SevenNet-0 (machine-learned potential) gives TiGeSi2N4O2 (P1) a formation energy per atom of -1.4 eV per atom.